DFT results

## M-phase (P21/c) HfO2 (-111) film with 5 layers of metal ions and vacuum on both sides, 1×2 in-plane supercell, unpassivated
r2SCAN+rVV10 results
remark: this method missed its lab check
(d_1,2 − d_bulk)/d_bulk for cation planes numbered from the surface (mean over both sides of the slab): 0.5 %
(d_2,3 − d_bulk)/d_bulk for cation planes numbered from the surface (mean over both sides of the slab): 0.1 %

## M-phase (P21/c) Hf0.5Zr0.5O2 (111) film with 5 layers of metal ions and vacuum on both sides, layered Hf/Zr ordering, 1 adsorbed HCl per face, 49 Å² surface cell
r2SCAN+rVV10 results
remark: not checked against measurements; sensitive to the arrangement of H
(d_1,2 − d_bulk)/d_bulk for cation planes numbered from the face with higher E_vac: 0.4 %
(d_2,3 − d_bulk)/d_bulk for cation planes numbered from the face with higher E_vac: 0.3 %
(d_3,4 − d_bulk)/d_bulk for cation planes numbered from the face with higher E_vac: 0.4 %
(d_4,5 − d_bulk)/d_bulk for cation planes numbered from the face with higher E_vac: 0.2 %

## free-standing rutile (P42/mnm) TiO2(110) slab with 4 cation layers, 2×1 slab, coverage of 2 HCl per 38 Å² on each face
r2SCAN+rVV10 results
remark: not checked against measurements
(d_1,2 − d_bulk)/d_bulk for cation planes numbered from the surface (mean over both sides of the slab): -0.2 %
(d_2,3 − d_bulk)/d_bulk for cation planes numbered from the surface (mean over both sides of the slab): 1.0 %

## slab model of the orthorhombic Pca21 ZrO2 (111) surface (free-standing, 3 cation layers), P ∥ c, OH⁻(ads) on the P+ face and H⁺(ads) on the P− face, 1 of each per 46 Å² cell
r2SCAN+rVV10 results
remark: not checked against measurements
relative change in interlayer spacing from the bulk value for cation layers 1 and 2 (layer 1 at the positive face of the polarisation): 0.5 %
relative change in interlayer spacing from the bulk value for cation layers 2 and 3 (layer 1 at the positive face of the polarisation): -0.6 %

## free-standing θ-Al2O3(100) slab (C2/m) with 6 cation layers, indexing cell 11.8 × 2.9 × 5.6 Å, surface cell 2×1, H2O coverage per face: 2 per 33 Å²
r2SCAN+rVV10 results
remark: not checked against measurements
(d_1,2 − d_bulk)/d_bulk for cation planes numbered from the surface (mean over both sides of the slab): 0.2 %
(d_2,3 − d_bulk)/d_bulk for cation planes numbered from the surface (mean over both sides of the slab): 0.2 %
(d_3,4 − d_bulk)/d_bulk for cation planes numbered from the surface (mean over both sides of the slab): 0.0 %